Computed values

Q: What does r2SCAN give for Mn9Si2Ge (space group P-3m1)?
A: The ΔH_f is -0.13 eV atom⁻¹.

Task: estimate the N12 result for the O_i⁰ defect in MgMnCo3O8 (space group C2) (26-atom cell, μ_i = μ_i(pure element)) (remark: doubtful: it includes the strain energy of another functional's geometry).
Answer: defect formation enthalpy ΔH_f 1.57 eV

Task: estimate the HSE06+D3 result for TaNb2VS10 (space group Pm) (remark: doubtful: the cell and its end members may not have kept one structure).
Answer: ΔE_mix vs. Pm Nb3VS10 and Pm Ta3VS10 0.020 meV atom⁻¹

Task: estimate the SCAN+rVV10 result for the W_Hf defect in Ti3Hf2C2N3 (space group R-3m) (1/8 substitution) (remark: doubtful: it includes the strain energy of another functional's geometry).
Answer: substitution energy E_sub 3.06 eV

Q: What does r2SCAN give for the F_i⁰ defect in Na2MoF6 (space group P-31m) (27-atom cell, μ_i = μ_i(pure element))?
A: The defect formation enthalpy ΔH_f is -2.26 eV.

Task: estimate the OFR2 result for the Se_i⁰ defect in In7GaSe4S4 (space group P1) (32-atom cell, μ_i = μ_i(pure element)) (remark: doubtful: it includes the strain energy of another functional's geometry).
Answer: defect formation enthalpy ΔH_f 0.83 eV

Q: What does rMS-RPBEl give for Mo substituting for Si in FeSi2 (space group P4/mmm) (1 in 16)?
A: The substitution energy E_sub is 1.93 eV.

Q: What does SevenNet-l3i5 (machine-learned potential) give for the As_Se defect in CsGaSe2 (space group C2/c) (1/16 substitution)?
A: The substitution energy E_sub is 1.59 eV.

Task: estimate the r2SCAN result for the Zr_Ti defect in Hf3TiAl8 (space group R3m) (1/4 substitution).
Answer: substitution energy E_sub -0.65 eV

Q: What does r2SCAN+D3(BJ)-ATM give for Ti3Se (010) (space group Cmcm) (slab thickness = 4.7 Å)?
A: The E_vac − E_F is 3.79 eV.

Task: estimate the r2SCAN result for a 2D slab of Hf2Zr2SnS10 (space group C2/m) (2L).
Answer: theoretical energy gap 1.26 eV

Q: What does HSE06 give for Li2FeBr4 (space group Cmmm)?
A: The theoretical gap between the highest occupied and lowest unoccupied levels is 3.327 eV and the largest local magnetic moment (spin contribution) is 3.699 Bohr magnetons.